DFT results

low-cristobalite SiO<sub>2</sub>(101) (single-silanol coverage: 4.9 nm⁻²), band of the Hf-O stretch of O bonded to C and Hf (2 modes per cell) at the reacting site after the step O-H* + Hf(OMe)4 → O-Hf(OMe)3* + MeOH, 1.6 nm² cell / r2SCAN+rVV10 (remark: such values missed their lab check in r2SCAN+rVV10; the product may have lower forms; less sure, as it couples to atoms that were held) / minimum harmonic wavenumber among the band's modes: 485 cm^-1 / upper end of the band's harmonic frequency range: 507 cm^-1 / harmonic IR band position for out-of-plane polarization: 502 cm^-1 / ω<sub>harm</sub> (E ∥ surface): 486 cm^-1
otherwise hydrogen-terminated Si(110) surface, band of the bend of SiH bonded to three Si (4 modes per cell) at the reacting site before the step AsH3(g) → AsH2* + H* (at two bonded surface atoms (bare Si and bare Si)), 1.3 nm² cell / r2SCAN+rVV10 / minimum harmonic wavenumber among the band's modes: 617 cm^-1 / upper end of the band's harmonic frequency range: 636 cm^-1
β-phase Si<sub>3</sub>N<sub>4</sub> (0001) surface with areal densities of 6.0 NH<sub>2</sub>/nm² and 6.0 NH/nm², band of the Si-N stretch of NH2 bonded to Si (mixed with the motion of the slab's own bonds; 2 modes per cell) at the reacting site before the step N-H* + SiMe2(NMe2)2 → N-SiMe(NMe2)2* + CH4, 1.5 nm² cell / r2SCAN+rVV10 (remark: such values missed their lab check in r2SCAN+rVV10) / minimum harmonic wavenumber among the band's modes: 834 cm^-1 / upper end of the band's harmonic frequency range: 842 cm^-1 / harmonic IR band position for out-of-plane polarization: 842 cm^-1 / ω<sub>harm</sub> (E ∥ surface): 836 cm^-1
Ge(100)-(2×1) with the dangling bond of each dimer atom saturated by H, band of the wag of CH2 bonded to C and N (mixed with the umbrella of CH3 bonded to C; 3 modes per cell) at the reacting site after the step Ge-H* + Hf(NEtMe)4 → Ge-Hf(NEtMe)3* + HNEtMe, 1.3 nm² cell / r2SCAN+rVV10 (remark: the product may have lower forms) / minimum harmonic wavenumber among the band's modes: 1369 cm^-1 / upper end of the band's harmonic frequency range: 1377 cm^-1